First-principles data

| Compound | Symmetry | System | Functional | Remark | ΔH_f [eV atom⁻¹] | experiment |
|---|---|---|---|---|---|---|
| α-CTa₂ | - | - | LDA | doubtful: it includes the strain energy of another functional's geometry | -0.64 | formation enthalpy -210 kJ/mol (298.15 K) |
| In₂AlP₂Bi | P3m1 | - | GGA-PBE | - | -0.13 | - |
| Pb₂CGe | P4̄m2 | - | GGA-PBEsol | - | 1.03 | - |
| Ni₂Mo | P6₃/mmc | - | PET-OMat-S (machine-learned potential) | - | -0.02 | - |
| TiReS₄ | P6̄m2 | - | LDA | doubtful: it includes the strain energy of another functional's geometry | -0.91 | - |
| BaPd₂Bi₂ | P4/mmm | - | AM05 | doubtful: it includes the strain energy of another functional's geometry | -0.47 | - |
| HfVN2 | P4/mmm | spins ferromagnetic | GGA-PBE | doubtful: it includes the strain energy of another functional's geometry | -1.23 | - |
| HfZr₂SiO₈ | C2/m | - | GGA-PBEsol | - | -3.20 | - |
| RuFe₂Pd | P4/mmm | - | GGA-PBE | doubtful | 0.08 | - |
| CaMgNF | I-4m2 | - | WC | - | -2.09 | - |
| NaLiTa₂O₆ | Cmmm | - | TPSS | - | -2.63 | - |
| Ag₃In₄ | I4/mmm | - | GGA-PBEsol | - | 0.00 | - |